Calculated properties

formula	symmetry	system	lab value	theory	remark	result
TeS	P2$_{1}$2$_{1}$2$_{1}$, No. 19	neutral S-on-Te antisite (S$_{Te}$) (site 1 of 2), 32-atom cell	-	HSE06+D3(BJ)	-	theoretical largest energy gap near the Fermi level 1.517 eV; theoretical energy gap between occupied and unoccupied states 1.517 eV
Mg$_{2}$ZnO$_{3}$	Cmmm, No. 65	In substituting for Mg (In$_{Mg}$) (site 1 of 3), 1 in 16	-	HSE06 hybrid DFT	-	theoretical largest energy gap near the Fermi level 3.433 eV; theoretical energy gap between occupied and unoccupied states 0.000 eV
Tl4SiS4	Cc	Cd substituting for Tl (site 1 of 4), 1 in 16	undoped Tl4SiS4 (phase not stated): band gap = 2.2 eV	r2SCAN meta-GGA	-	theoretical largest energy gap near the Fermi level 0.952 eV; theoretical energy gap between occupied and unoccupied states 0.450 eV
Ag$_{5}$PO$_{4}$Se	P4/nmm, No. 129	-	-	HSE06 hybrid DFT	-	theoretical largest energy gap near the Fermi level 1.382 eV; theoretical energy gap between occupied and unoccupied states 1.382 eV
hexagonal GeSb$_{4}$Te$_{7}$	-	Ir substituting for Sb (Ir$_{Sb}$) (site 2 of 2), 1 in 12	GeSb4Te7 (amorphous): optical gap = 0.5 eV (film, optical transmission)	r2SCAN50	-	theoretical largest energy gap near the Fermi level 1.809 eV; theoretical energy gap between occupied and unoccupied states 1.809 eV
CsCuZnSe$_{2}$	Cmme, No. 67	S substituting for Se (S$_{Se}$), 12.5% S	-	HSE06 hybrid DFT	-	theoretical largest energy gap near the Fermi level 3.064 eV; theoretical energy gap between occupied and unoccupied states 3.064 eV
Si$_{2}$SSe$_{3}$	Cm, No. 8	-	-	r2SCAN+rVV10	-	theoretical largest energy gap near the Fermi level 2.490 eV; theoretical energy gap between occupied and unoccupied states 2.490 eV
Sr$_{3}$AlO$_{4}$H	I4/mcm, No. 140	neutral missing O atom (v$_{O}$), 36-atom cell	-	vdW-DF2	-	theoretical largest energy gap near the Fermi level 2.402 eV; theoretical energy gap between occupied and unoccupied states 2.402 eV
TiSi$_{3}$O$_{8}$	Pmmm, No. 47	neutral missing O atom (v$_{O}$) (site 2 of 4), 36-atom cell	-	LDA+U	-	theoretical largest energy gap near the Fermi level 0.264 eV; theoretical energy gap between occupied and unoccupied states 0.000 eV
BaV$_{3}$O$_{8}$	P2$_{1}$/m, No. 11	F substituting for O (F$_{O}$) (site 3 of 6), 1 in 32	-	DFT-LDA	doubtful: the moment doesn't fit the electron count, so bands are partly filled on this k-mesh	theoretical largest energy gap near the Fermi level 1.755 eV; theoretical energy gap between occupied and unoccupied states 0.000 eV
K$_{4}$Ag$_{2}$SbBi	Amm2, No. 38	neutral missing Bi atom (v$_{Bi}$), 32-atom cell	-	DFT (PBEsol)	doubtful: the moment doesn't fit the electron count, so bands are partly filled on this k-mesh	theoretical largest energy gap near the Fermi level 0.678 eV; theoretical energy gap between occupied and unoccupied states 0.000 eV
Tl$_{2}$Se$_{3}$	P-1, No. 2	As substituting for Se (As$_{Se}$) (site 2 of 2), 1 in 18	-	HSE06 hybrid DFT	-	theoretical largest energy gap near the Fermi level 0.398 eV; theoretical energy gap between occupied and unoccupied states 0.398 eV; net magnetic moment of the simulation cell (spin only) 0.999 Bohr magnetons; largest on-site spin moment 0.264 Bohr magnetons
NaAlSe2	C2/m	neutral Se vacancy (4-fold site), 32-atom cell	-	TASK	-	theoretical largest energy gap near the Fermi level 3.596 eV; theoretical energy gap between occupied and unoccupied states 3.596 eV
HPbSeBr	C2/m, No. 12	-	-	DD-r2SCANH	-	theoretical largest energy gap near the Fermi level 2.861 eV; theoretical energy gap between occupied and unoccupied states 2.861 eV
Al$_{4}$PAs$_{3}$	P-4m2, No. 115	Cd substituting for Al (Cd$_{Al}$) (next to 4 As), 1 in 16	-	HSE06 hybrid DFT	-	theoretical largest energy gap near the Fermi level 1.559 eV; theoretical energy gap between occupied and unoccupied states 0.000 eV
Rb$_{2}$ThAg$_{2}$Se$_{4}$	C2/m, No. 12	neutral missing Ag atom (v$_{Ag}$), 27-atom cell	-	HSE06 hybrid DFT	-	theoretical largest energy gap near the Fermi level 1.993 eV; theoretical energy gap between occupied and unoccupied states 0.000 eV